Simulation summary

* Pb3AlZr5 (P6_3/mcm, hexagonal), geometry optimized at the r²SCAN level: r2SCAN meta-GGA areal ballistic conductance for transport normal to the (0001) plane 0.470 ×10¹⁵ S/m², areal ballistic conductance for transport normal to the (10-10) plane 0.222 ×10¹⁵ S/m², areal ballistic conductance for transport normal to the (11-20) plane 0.223 ×10¹⁵ S/m², areal ballistic conductance for transport normal to the (10-11) plane 0.405 ×10¹⁵ S/m²
* ZnNiSb (F-43m, cubic), geometry optimized at the r²SCAN level: HSE06 hybrid DFT areal ballistic conductance for transport normal to the (001) plane 0.750 ×10¹⁵ S/m², areal ballistic conductance for transport normal to the (110) plane 0.741 ×10¹⁵ S/m², areal ballistic conductance for transport normal to the (111) plane 0.783 ×10¹⁵ S/m²
* MgZn2-type Re2Sc, geometry optimized at the r²SCAN level: r2SCAN meta-GGA areal ballistic conductance for transport normal to the (0001) plane 0.660 ×10¹⁵ S/m², areal ballistic conductance for transport normal to the (10-10) plane 0.525 ×10¹⁵ S/m², areal ballistic conductance for transport normal to the (11-20) plane 0.536 ×10¹⁵ S/m², areal ballistic conductance for transport normal to the (10-11) plane 0.595 ×10¹⁵ S/m²
* Ru2Si (Pnma, orthorhombic), at the r2SCAN equilibrium geometry, lattice constants ordered b < a < c: r2SCAN + SOC areal ballistic conductance for transport normal to the (111) plane 0.612 ×10¹⁵ S/m²
* Ni12Zr2P7 (P-6, hexagonal), geometry optimized at the r²SCAN level: DFT (PBEsol) areal ballistic conductance for transport normal to the (0001) plane 0.243 ×10¹⁵ S/m², areal ballistic conductance for transport normal to the (10-10) plane 0.144 ×10¹⁵ S/m², areal ballistic conductance for transport normal to the (11-20) plane 0.143 ×10¹⁵ S/m², areal ballistic conductance for transport normal to the (10-11) plane 0.237 ×10¹⁵ S/m²
* rock-salt TiC (Fm-3m), r2SCAN structure: r2SCAN meta-GGA areal ballistic conductance for transport normal to the (001) plane 0.303 ×10¹⁵ S/m², areal ballistic conductance for transport normal to the (110) plane 0.319 ×10¹⁵ S/m², areal ballistic conductance for transport normal to the (111) plane 0.333 ×10¹⁵ S/m²
* Sc5Ge3 (P6_3/mcm, hexagonal), geometry optimized at the r²SCAN level: r2SCAN meta-GGA areal ballistic conductance for transport normal to the (0001) plane 0.233 ×10¹⁵ S/m², areal ballistic conductance for transport normal to the (10-10) plane 0.191 ×10¹⁵ S/m², areal ballistic conductance for transport normal to the (11-20) plane 0.191 ×10¹⁵ S/m², areal ballistic conductance for transport normal to the (10-11) plane 0.225 ×10¹⁵ S/m²
* Ru2YSi2 (I4/mmm, tetragonal): r2SCAN meta-GGA (remark: not checked against measurements) areal ballistic conductance for transport normal to the (001) plane 0.668 ×10¹⁵ S/m², areal ballistic conductance for transport normal to the (100) plane 0.509 ×10¹⁵ S/m², areal ballistic conductance for transport normal to the (110) plane 0.486 ×10¹⁵ S/m², areal ballistic conductance for transport normal to the (101) plane 0.541 ×10¹⁵ S/m², areal ballistic conductance for transport normal to the (111) plane 0.491 ×10¹⁵ S/m², orientation-averaged ballistic conductance per unit area 0.560 ×10¹⁵ S/m²
* YAu2Si2 (I4/mmm): RPBE (remark: not checked against measurements) areal ballistic conductance for transport normal to the (001) plane 0.449 ×10¹⁵ S/m², areal ballistic conductance for transport normal to the (100) plane 0.422 ×10¹⁵ S/m², areal ballistic conductance for transport normal to the (110) plane 0.419 ×10¹⁵ S/m², areal ballistic conductance for transport normal to the (101) plane 0.435 ×10¹⁵ S/m², areal ballistic conductance for transport normal to the (111) plane 0.424 ×10¹⁵ S/m², orientation-averaged ballistic conductance per unit area 0.440 ×10¹⁵ S/m²
* AuCu3-type In3Y: r2SCAN meta-GGA (remark: not checked against measurements) areal ballistic conductance for transport normal to the (001) plane 0.665 ×10¹⁵ S/m², areal ballistic conductance for transport normal to the (110) plane 0.664 ×10¹⁵ S/m², areal ballistic conductance for transport normal to the (111) plane 0.652 ×10¹⁵ S/m², orientation-averaged ballistic conductance per unit area 0.665 ×10¹⁵ S/m²
* NiSrSi3 (I4mm, tetragonal), geometry optimized at the r²SCAN level: LAK areal ballistic conductance for transport normal to the (001) plane 0.344 ×10¹⁵ S/m², areal ballistic conductance for transport normal to the (100) plane 0.513 ×10¹⁵ S/m², areal ballistic conductance for transport normal to the (110) plane 0.527 ×10¹⁵ S/m², areal ballistic conductance for transport normal to the (101) plane 0.500 ×10¹⁵ S/m², areal ballistic conductance for transport normal to the (111) plane 0.520 ×10¹⁵ S/m²
* TiPtSi (Pnma), r2SCAN structure, axes b < a < c: r2SCAN meta-GGA areal ballistic conductance for transport normal to the (111) plane 0.0830 ×10¹⁵ S/m²